Co3RuPd4Si4 (I-42m)
functional: r²SCAN+rVV10
E$_{f}$: -0.44 eV/atom

Mg1 Pb1 Se2 Te2 Zn2 (Cm)
functional: B1WC
calculated band-gap energy: 1.78 eV

Ca1 Cd1 O1 S1 (P6$_{3}$mc)
functional: r²SCAN+D4
static dielectric constant ε$_{0}$: 10.5

Al1 As3 Ga4 N2 (R3m)
functional: PET-OMat-S (machine-learned potential)
C$_{44}$: 36.83 GPa
Poisson's ratio from the Hill-averaged bulk and shear moduli: 0.285
theoretical Vickers hardness (H$_{v}$, empirical model): 6.013 GPa
longitudinal wave velocity of the polycrystalline aggregate: 5.121 km/s
polycrystalline shear wave velocity: 2.807 km/s
elastic Debye temperature θ$_{D}$: 353.2 K

B1 Ga2 In1 P4 (Pm)
functional: r²SCAN
E$_{f}$: -0.24 eV/atom

Au1 La1 Te2 (Pnnm)
functional: PET-OMat-S (machine-learned potential)
E$_{f}$: -0.99 eV/atom

As1 Nb3 P2 (P-6m2)
functional: GGA-PBEsol
mean density of states in a window of roughly ±0.2 eV centred on E$_{F}$: 0.264 states/eV per atom
Voigt–Reuss–Hill shear modulus: 116.5 GPa
E$_{Hill}$: 290.3 GPa
C$_{11}$: 268.5 GPa
C$_{12}$: 111.3 GPa
C$_{13}$: 152.7 GPa

Cr1 O2 Sb2 Te3 (I4/mmm)
functional: r²SCAN
volume: 21.5 Å^3/atom